Computed values

BaF2(110)/ZrSiO4(100) heterojunction
functional: r²SCAN+rVV10 with HSE06 band edges
valence offset (film less substrate): -1.50 eV
conduction offset (film less substrate): 0.846 eV

NaCl(100)/CuGaS2(110) heterojunction, fit 2
functional: r²SCAN+rVV10 with HSE06 band edges
valence offset (film less substrate): -2.90 eV
conduction offset (film less substrate): 1.60 eV

CsAuCl3(112)/CuGaS2(110) heterojunction
functional: r²SCAN+rVV10 with HSE06 band edges
valence offset (film less substrate): -0.142 eV
conduction offset (film less substrate): -1.49 eV

CaMg2As2(0001)/monoclinic BiVO4(010) heterojunction
functional: r²SCAN+rVV10 with HSE06 band edges
valence offset (film less substrate): 2.78 eV
conduction offset (film less substrate): 1.49 eV

R-3m KPrTe2(10-14) on Fd-3m Si(110)
functional: r²SCAN+rVV10 with HSE06 band edges
remark: 4f levels left out
valence offset (film less substrate): -0.0851 eV
conduction offset (film less substrate): 0.400 eV

cubic LaAlO3(110)/InP(110) heterojunction
functional: r²SCAN+rVV10 with HSE06 band edges
valence offset (film less substrate): -2.44 eV
conduction offset (film less substrate): 1.05 eV

NaI(100)/ZnSnSb2(100) heterojunction
functional: r²SCAN+rVV10 with HSE06 band edges
valence offset (film less substrate): -1.73 eV
conduction offset (film less substrate): 2.38 eV

Na2PtO2(011)/SnO2(110) heterojunction, fit 4
functional: r²SCAN+rVV10 with HSE06 band edges
valence offset (film less substrate): 2.65 eV
conduction offset (film less substrate): 2.99 eV

P212121 Ag2SiO3(001) on P63mc CdS(11-20)
functional: r²SCAN+rVV10 with HSE06 band edges
valence offset (film less substrate): -0.140 eV
conduction offset (film less substrate): -0.312 eV

Sm2O2S(0001)/Ba3P14(010) heterojunction
functional: r²SCAN+rVV10 with HSE06 band edges
remark: 4f levels left out
valence offset (film less substrate): -1.01 eV
conduction offset (film less substrate): 0.493 eV

Cs2ZrCl6(110)/cubic ZnS(110) heterojunction
functional: r²SCAN+rVV10 with HSE06 band edges
valence offset (film less substrate): -2.31 eV
conduction offset (film less substrate): -0.788 eV

P63/mmc BaNiO3(11-20) on Fm-3m SrTe(100)
functional: r²SCAN+rVV10 with HSE06 band edges
valence offset (film less substrate): -2.76 eV
conduction offset (film less substrate): -1.76 eV

triclinic HfZrO4(101) [baddeleyite (-101)]/SrGd2O4(001) heterojunction
functional: r²SCAN+rVV10 with HSE06 band edges
remark: 4f levels left out
valence offset (film less substrate): 0.163 eV
conduction offset (film less substrate): 0.443 eV

InGaAs2(100) [zincblende (110)]/rhombohedral BaTiO3(11-20) heterojunction
functional: r²SCAN+rVV10 with HSE06 band edges
valence offset (film less substrate): 3.45 eV
conduction offset (film less substrate): 0.339 eV

MgTe(10-10)/Mg2Si(111) heterojunction
functional: r²SCAN+rVV10 with HSE06 band edges
valence offset (film less substrate): -1.56 eV
conduction offset (film less substrate): 1.01 eV

K3As(0001)/MgPSe3(0001) heterojunction
functional: r²SCAN+rVV10 with HSE06 band edges
valence offset (film less substrate): 1.73 eV
conduction offset (film less substrate): -0.543 eV

YBO3(100)/AgInS2(101) heterojunction
functional: r²SCAN+rVV10 with HSE06 band edges
valence offset (film less substrate): -2.43 eV
conduction offset (film less substrate): 3.24 eV

P21/c LaVO4(010) on Fm-3m LuN(100)
functional: r²SCAN+rVV10 with HSE06 band edges
valence offset (film less substrate): -3.22 eV
conduction offset (film less substrate): 0.837 eV

Ge2Sb2Te5(0001)/SiC(110) [F-43m] heterojunction
functional: r²SCAN+rVV10 with HSE06 band edges
valence offset (film less substrate): 1.31 eV
conduction offset (film less substrate): -0.585 eV

P63/mmc Li3As(10-10) on P63/mmc WSe2(0001), fit 2
functional: r²SCAN+rVV10 with HSE06 band edges
valence offset (film less substrate): 1.08 eV
conduction offset (film less substrate): 0.745 eV

TlF3(101)/SrO(100) heterojunction
functional: r²SCAN+rVV10 with HSE06 band edges
valence offset (film less substrate): -3.36 eV
conduction offset (film less substrate): -4.89 eV

KSnAs(10-10)/ZnTe(110) heterojunction
functional: r²SCAN+rVV10 with HSE06 band edges
valence offset (film less substrate): 1.55 eV
conduction offset (film less substrate): 0.382 eV

P-4m2 AlGaAs2(100) [zincblende (110)] on F-43m InP(110)
functional: r²SCAN+rVV10 with HSE06 band edges
valence offset (film less substrate): 0.139 eV
conduction offset (film less substrate): 0.507 eV

TmOI(001)/RuAl2(111) heterojunction, fit 2
functional: r²SCAN+rVV10 with HSE06 band edges
remark: 4f levels left out
valence offset (film less substrate): -3.31 eV
conduction offset (film less substrate): 0.113 eV

Mg3Sb2(0001)/YOF(0001) heterojunction
functional: r²SCAN+rVV10 with HSE06 band edges
valence offset (film less substrate): 5.64 eV
conduction offset (film less substrate): -0.499 eV

YInO3(11-20)/SiGe(110) heterojunction
functional: r²SCAN+rVV10 with HSE06 band edges
valence offset (film less substrate): -2.56 eV
conduction offset (film less substrate): 0.00755 eV

BiOI(001)/BaSnO3(100) heterojunction
functional: r²SCAN+rVV10 with HSE06 band edges
valence offset (film less substrate): -0.812 eV
conduction offset (film less substrate): -1.39 eV

KSmS2(0001)/rhombohedral Al2O3(0001) heterojunction
functional: r²SCAN+rVV10 with HSE06 band edges
remark: 4f levels left out
valence offset (film less substrate): 2.66 eV
conduction offset (film less substrate): -2.44 eV

P63/m LaBr3(10-11) on Pbca PdSe2(001)
functional: r²SCAN+rVV10 with HSE06 band edges
valence offset (film less substrate): -2.33 eV

PbSe(100)/NiO(100) heterojunction
functional: r²SCAN+rVV10 with HSE06 band edges
valence offset (film less substrate): 1.16 eV
conduction offset (film less substrate): -3.16 eV

Na2O(111)/MgTi2O5(001) heterojunction
functional: r²SCAN+rVV10 with HSE06 band edges
valence offset (film less substrate): 0.178 eV
conduction offset (film less substrate): -0.680 eV

La2O2S(0001)/rhombohedral Al2O3(0001) heterojunction
functional: r²SCAN+rVV10 with HSE06 band edges
valence offset (film less substrate): 1.21 eV
conduction offset (film less substrate): -2.91 eV